{"compound": "Cd2MgSTe2", "space_group": "Cm", "system": "mercury replacing cadmium (site 3 of 4), 1 of 12 replaced", "method": "DD-RSH-CAM", "theoretical maximum gap around the Fermi energy [eV]": 2.013, "theoretical energy gap between occupied and unoccupied states [eV]": 2.013}
{"compound": "ordered In0.5Al0.5P0.5Sb0.5", "space_group": "P21/m", "system": "neutral aluminum vacancy, 32-atom host supercell", "method": "MS0", "mean density of states in a window of roughly ±0.4 eV centred on E_F [states/eV per atom]": 0.334}
{"compound": "Al5Co4Zn", "space_group": "P4/mmm", "system": "(110) surface, 4.0 Å slab", "method": "vdW-DF", "mean density of states in a window of roughly ±0.2 eV centred on E_F [states/eV per atom]": 0.979}
{"compound": "Co5Cu2Ru", "space_group": "P-6m2", "method": "PET-OMat-S (machine-learned potential)", "elastic stiffness c44 [GPa]": 64.82, "Poisson's ratio (Voigt–Reuss–Hill average)": 0.316}
{"compound": "Cd4Zn3Te7", "space_group": "Imm2", "system": "neutral Cd vacancy (site 3 of 4), 28-atom cell, from the pure elements", "method": "SevenNet-l3i5 (machine-learned potential)", "E_form [eV]": 1.62}
{"compound": "ordered Hf0.25Zr0.5Ti0.25S2", "space_group": "Cm", "method": "r2SCAN+D3(BJ)", "lattice parameter along the a axis [Å]": 24.06, "b lattice parameter [Å]": 3.601, "lattice parameter c [Å]": 6.234}
{"compound": "GdS2", "space_group": "P21/c", "system": "(001) surface, 11.6 Å film", "method": "HISS", "highest spin magnetic moment among all atomic sites [μ_B]": 7.011}
{"compound": "manganese ditelluride", "space_group": "P-3m1", "system": "isolated sheet, 1L", "method": "rVV10", "mean density of states in a window of roughly ±0.2 eV centred on E_F [states/eV per atom]": 0.589, "electron spin polarization in an energy window around E_F [%]": -29.16, "highest spin magnetic moment among all atomic sites [μ_B]": 2.853, "E_MCA/A of the film (> 0 for easy axis) [mJ/m²]": 0.801, "orbital moment m_orb of the most strongly magnetic element [μ_B]": 0.071}
{"compound": "CsLiGeF6", "space_group": "C2", "method": "PET-MAD-S 1.6+D3(BJ) (machine-learned potential)", "atomic volume [Å3/atom]": 16.4}
{"compound": "AlSr2Te4", "space_group": "P21/m", "method": "PBEsol", "E_form [eV atom⁻¹]": -1.09}
{"compound": "MgScZr2", "space_group": "Pmm2", "system": "(110) surface, 7.7 Å slab", "method": "HSE06", "E_vac − E_F [eV]": 3.91}
{"compound": "Ba2SrCl6", "space_group": "Immm", "system": "(100) surface, 10.1 Å film", "method": "HSE06", "surface energy per unit area [J m-2]": 0.25}
{"compound": "ordered In0.4Ga0.6P0.2As0.8", "space_group": "Cm", "system": "neutral gallium vacancy (next to 2 As and 2 P), 30-atom host supercell", "method": "r²SCAN", "average outward breathing displacement of the defect's nearest neighbours [Å]": -0.178, "maximum displacement of a host atom from its unrelaxed position [Å]": 0.519}
{"compound": "WMo3Cu2Al10", "space_group": "Cmmm", "system": "neutral Mo-on-Al antisite (next to 6 Al, 2 Cu, 2 Mo and 2 W), 32-atom cell", "method": "r²SCAN", "average outward breathing displacement of the defect's nearest neighbours [Å]": 0.006, "maximum displacement of a host atom from its unrelaxed position [Å]": 0.138}
{"compound": "Al8Co4Sc", "space_group": "I4/mmm", "system": "neutral cobalt-on-aluminum antisite defect (next to 6 Al and 4 Co), pure-element reservoirs, 26-atom supercell", "method": "r²SCAN", "E_form [eV]": 0.88}
{"compound": "ordered Mg0.5Zn0.5GaAlO4", "space_group": "Imm2", "method": "MACE-MPA-0 (machine-learned potential)", "E_form [eV atom⁻¹]": -2.53}